Formula, Symmetry, System, Theory, Remark, Result
barium copper silicide BaCuSi, "P-6m2, no. 187", "palladium incorporated on the copper sublattice, sublattice concentration 1/12", PET-OMat-S (machine-learned potential), -, substitutional energy -0.92 eV
TiWNiCu intermetallic, "P4mm, no. 99", "zirconium incorporated on the titanium sublattice, 25% Zr substitution", WC, -, spin polarisation near the Fermi level 0.95 %
YCoBN, P4/nmm, "neutral Y interstitial, 32-atom cell, from the pure elements", DFT (PBEsol), -, ΔE_f 8.58 eV
TaRh2Al, I4/mmm, "neutral Al-on-Rh antisite, 32-atom cell, from the pure elements", SCAN, doubtful: it includes the strain energy of another functional's geometry, ΔE_f 1.89 eV